DFT results

hexagonal CdS (10-10) on hexagonal CdSe (10-10)
functional: r2SCAN+rVV10
separation work: 0.93 J m-2
minimum interfacial distance: 2.55 angstrom
interfacial dipole energy: -0.12 eV

Im-3m Mo(110) on Pnma Cr3C(010)
functional: r2SCAN+rVV10
separation work: 6.24 J m-2
minimum interfacial distance: 2.41 angstrom
ΔΦ (Mo relative to Cr3C): -0.04 eV

interface between Ru (0001) and BN (0001) (layered boron nitride type)
functional: r2SCAN+rVV10
remark: this method failed its lab check
ideal work of separation (W_sep): 0.71 J m-2
work of adhesion Wad (at most 2γ_metal): 0.71 J m-2
Young–Dupré contact angle: 141 degrees

interface between Ag (111) and W-terminated tungsten carbide-type WC (0001)
functional: r2SCAN+rVV10
ideal work of separation (W_sep): 2.89 J m-2
work of adhesion Wad (at most 2γ_metal): 2.48 J m-2
Young–Dupré contact angle: 0 degrees
metal–substrate distance: 2.50 angstrom

cubic CuCl (110) on cubic SiC2N4 (110)
functional: r2SCAN+rVV10
separation work: 0.24 J m-2
minimum interfacial distance: 1.91 angstrom
interfacial dipole energy: 0.16 eV

B1 MgO (100) on cubic KHgF3 (100)
functional: r2SCAN+rVV10
separation work: 0.91 J m-2
minimum interfacial distance: 2.12 angstrom
interfacial dipole energy: 0.45 eV

tetragonal Si3Ge (112) [diamond structure (110)] on tetragonal CuGaSe2 (110)
functional: r2SCAN+rVV10
separation work: 1.90 J m-2
minimum distance across the interface: 2.25 angstrom
dipole at the interface: 0.19 eV

hexagonal GdInO3 (10-10) on orthorhombic Ag2GeS3 (010)
functional: r2SCAN+rVV10
separation work: 1.11 J m-2
minimum interfacial distance: 1.80 angstrom
interfacial dipole energy: -1.44 eV